DFT results

## TiAl (P-6m2), +0.8% biaxial strain in the (11-20) plane
PET-OMat-S (machine-learned potential) results
lowest optical phonon at the zone centre (negative if imaginary): 144.0 cm⁻¹

## GaAlAsSb (P3m1)
r2SCAN results
formation energy: -0.33 eV/atom